DFT results

Calculations on tellurium substituting for selenium (TeSe) (next to 3 Nb) in hexagonal NbMoSe4 (P-6m2) (1 in 16) with r2SCAN+rVV10 yield a density of states within about 0.4 eV of the Fermi energy of 0.377 states/eV per atom.
With DFT-PBEsol, we obtain for orthorhombic Ti2GeSi3 (C222_1) a density of states within about 0.4 eV of the Fermi energy of 0.351 states/eV per atom.
Calculations on tin substituting for germanium (SnGe) in tetragonal Hf3Ge2 (P4/mbm) (1 in 12) with LAK yield a density of states within about 0.4 eV of the Fermi energy of 0.540 states/eV per atom.
Calculations on Ga substituting for Si in orthorhombic PtSi (Pnma) (25% Ga) with optB88-vdW yield a density of states within about 0.4 eV of the Fermi energy of 0.215 states/eV per atom.
Calculations on lead substituting for silver (PbAg) in rhombohedral AgLi5AlSn (R3m) (1 in 4) with revTPSS yield a density of states within about 0.4 eV of the Fermi energy of 0.306 states/eV per atom.
With r2SCAN+rVV10, we obtain for antimony substituting for selenium (SbSe) (site 2 of 4) in trigonal HfMoSe4 (P-3m1) (12.5% Sb) a density of states within about 0.4 eV of the Fermi energy of 0.202 states/eV per atom.
With DFT-PBEsol, we obtain for a sheet of BaHfSe6 (remark: doubtful) a density of states within about 0.4 eV of the Fermi energy of 0.352 states/eV per atom.
With PW91, we obtain for tin substituting for aluminum (SnAl) in tetragonal Pt2CuAl (P4/mmm) (25% Sn) a density of states within about 0.4 eV of the Fermi energy of 0.240 states/eV per atom.
Calculations on P substituting for Ge (site 2 of 4) in Ge4Si3C (R3m) (1 in 16) with GFN1-xTB (tight binding) yield a density of states within about 0.4 eV of the Fermi energy of 0.168 states/eV per atom.
Calculations on a neutral Pt vacancy (next to 1 Ir, 2 Ni, 1 Pt and 6 Si) in IrPt2Ni5Si8 (Pm) (32-atom cell) with DFT (LDA) yield a density of states within about 0.4 eV of the Fermi energy of 0.279 states/eV per atom.
Calculations on Sn substituting for Bi in InBi (P4/nmm) (12.5% Sn) with WC yield a density of states within about 0.4 eV of the Fermi energy of 0.398 states/eV per atom.
With DFT-PBE, we obtain for lead substituting for niobium (PbNb) in tetragonal TiNbCN (P4/mmm) (1 in 8) a density of states within about 0.4 eV of the Fermi energy of 0.380 states/eV per atom.